compound & space group & case & method & remark & result \\
\hline
tetragonal Ti$_{2}$BiO & I4/mmm & - & r2SCAN meta-GGA & - & K$_{0}$ 55 GPa \\
BaZrN2 & P4/nmm & neutral N vacancy, N-rich & r2SCAN meta-GGA & - & formation energy E$_{f}$ 3.2 eV \\
vaterite-type YBO3 & C2/c & - & an estimate of Ce³⁺'s light (r2SCAN+U ΔSCF and a learned potential's force constants, scaled to measurement) & - & estimated E$_{em}$ (Ce³⁺, 5d→4f) 3.22 eV \\
monoclinic Ca$_{6}$Sc$_{15}$Th$_{2}$HfO$_{32}$ & Pm & (1 0 1)-oriented surface & r2SCAN meta-GGA & - & surface energy γ 1.1 J m-2 \\
orthorhombic Pt$_{3}$PbSn$_{5}$ & Cmce & - & r2SCAN meta-GGA & - & formation enthalpy -0.4 eV per atom \\
CaLuTiO4F & Pnma & ion: O, by: vacancy, directions: 1 & HSE06 (on a learned potential's structures, which DFT didn't relax again where its forces were small, with any size correction from that potential's own relaxations, and in HSE06's lattice) & here with no correction for the supercell's size & V_O hopping barrier E$_{mig}$ for the easiest percolating pathway at the HSE06 level 0.36 eV \\
monoclinic Cu$_{2}$ReCl$_{6}$ & P2$_{1}$/c & - & HSE06 hybrid DFT & - & calculated minimum direct band gap 2.35 eV; calculated band gap in the presence of spin-orbit coupling 2.21 eV \\
trigonal Mg$_{2}$Ti$_{2}$GaB$_{5}$ & P-3m1 & - & r2SCAN meta-GGA & - & calculated band gap E$_{g}$ 0.0 eV \\